Computed values

Fe₃AlSi₂ (space group P4/mmm) by r2SCAN (remark: the magnetic order is undecided) => net moment 0.20 μB/atom
FeVSi₂O₆ (space group C2/c) by r2SCAN+U => shear modulus 61 GPa, Young's modulus 154 GPa